| Formula | Space group | System | Theory | Result | lab value |
|---|---|---|---|---|---|
| orthorhombic magnesium tantalum niobium nitride Mg$_6$TaNbN$_6$ | Amm2, no. 38 | - | r2SCAN meta-GGA | enthalpy of formation -0.95 eV per atom | - |
| Cd2Mg2S3Se | Pmm2 | at 3 GPa | DFT-LDA | mean clamped-ion dielectric constant 5.361; orientationally averaged refractive index in the long-wavelength limit 2.315 | - |
| hexagonal Zr$_3$C$_2$P | P6$_3$/mmc, no. 194 | - | DFT-LDA | calculated bandgap 0.00 eV | - |
| In4TeSe2S | Cm | - | PET-MAD-S 1.6+D3(BJ) (machine-learned potential) | K$_0$ 28 GPa | - |
| tetragonal Cs$_2$MgI$_2$Cl$_2$ | I4/mmm, no. 139 | -1.5% uniaxial strain parallel to [100] | r2SCAN meta-GGA | total energy per atom referenced to zero strain 0.540 meV atom⁻¹; uniaxial tensile stress (negative in compression) -0.311 GPa | - |
| α-TiPt | - | - | vdW-DF3-opt1 | lowest Γ-point phonon frequency excluding acoustic modes (imaginary reported as negative) 67.64 cm⁻¹ | - |
| monoclinic magnesium lead tin selenide MgPb$_2$SnSe$_4$ | P2/m, no. 10 | - | r2SCAN meta-GGA | mean nearest-neighbour (NN) distance of selenium for a coordination number of 6 2.994 Å | - |
| cubic LaAlO3 | Pm-3m | - | G0W0+BSE | refractive index at λ = 589 nm from the Bethe–Salpeter equation 2.057 | LaAlO3 (phase not stated): refractive index = 4.98 (at 299792 nm, at 1 THz) |
| cubic Mn-Ir-Al compound MnIr$_2$Al | Fm-3m, no. 225 | in the MnCo$_2$Al lattice | HSE06 hybrid DFT | density of states within about 0.2 eV of the Fermi energy 0.309 states/eV per atom; spin polarisation in the vicinity of the Fermi level 57.01 %; largest on-site spin moment 4.045 Bohr magnetons | - |
| rhombohedral Pd-Cu compound PdCu | R-3m, no. 166 | - | DFT (PBEsol) | K$_0$ 185 GPa | - |
| tetragonal MgAg$_2$SiTe$_4$ | I-4, no. 82 | - | DFT-LDA | reciprocal of the direction-averaged inverse hole effective mass 0.233 m₀ | - |
| Cs4Au2PAs | Amm2 | - | r2SCAN meta-GGA | lowest Γ-point phonon frequency excluding acoustic modes (imaginary reported as negative) 30.49 cm⁻¹ | - |
| cubic Mg-Au-Ag compound Mg$_2$AuAg | Fm-3m, no. 225 | - | r2SCAN meta-GGA | intrinsic resistivity at 300 K 4.6 uOhm cm | - |
| SnO | Pca21 | - | rVV10 | highest Γ-point phonon frequency of the simulation cell 479.6 cm⁻¹ | - |
| La6In2NO | Fm-3m | - | DFT-LDA | cell volume per atom 24.9 Å3/atom | - |
| tetragonal BeNaAgSiSe$_4$ | I-4, no. 82 | - | TM | calculated bandgap 1.66 eV | - |